Crystal & System & Functional & Remark & Result \\
\hline
a-HfO2 (6.7 OH/nm²) & reaction HfCl4 → HfCl3* + Cl* at a full inhibitor layer of benzoic acid (bound by PhCOOH + OH* → C7H5O2* + H2O; 5.0 per nm²), less one molecule per cell,, A = 1.19 nm² per cell & HSE06-D3(BJ)//r2SCAN+rVV10 & not checked against measurements; one patch of a glass that a learned potential made; the top may be a constrained point on the way into the layer & ΔETS (vs. separated reactants) 0.15 eV; ΔE‡ shift of the TS level by the inhibitor (inhibited − uninhibited, best site on each) 2.51 eV \\
TiN(111) surface with a full O monolayer at bulk-continuation N sites, one in three O present as O-H & reaction O-[C6H11]* + Ru(EtCp)2 → O-Ru(EtCp)* + [C6H11]EtCp (Ru(EtCp)2 = bis(ethylcyclopentadienyl)ruthenium) at a full inhibitor layer of 3-hexyne (bound by hexyne + H* → C6H11*; 3.1 per nm²), supercell area 1.62 nm², p_gas = 10 Pa & transition-state theory on rev-vdW-DF2//r2SCAN+rVV10 & not checked against measurements; from a constrained structure, not a true saddle; other bonds change too; with estimated vibrations & log10 of the rate constant from the adsorbed state in s⁻¹ at 250 °C -54.5 \\